Within GGA-PBEsol, the neutral copper self-interstitial in La2AuCu2 intermetallic [P4/mbm, no. 127] (relative to the pure elements, supercell of 30 atoms) is found to have a formation enthalpy of 0.68 eV. Within r²SCAN, a neutral indium vacancy (next to 3 N) in ordered In1.5Ga1.5N2As [Cm, no. 8] (relative to the pure elements, supercell of 36 atoms) is found to have a formation enthalpy of 3.48 eV. Within r²SCAN, neutral gallium on the magnesium site (next to 8 Au, 2 Ga and 4 Mg) in Mg5Au6Ga intermetallic [C2/m, no. 12] (relative to the pure elements, supercell of 24 atoms) is found to have a formation enthalpy of 1.10 eV. A neutral sulfur vacancy (site 1 of 2) in Ge7S2SeTe4 [Cm, no. 8] (relative to the pure elements, supercell of 42 atoms) was studied in BEEF-vdW (remark: doubtful: it includes the strain energy of another functional's geometry), where its formation enthalpy equals 1.66 eV.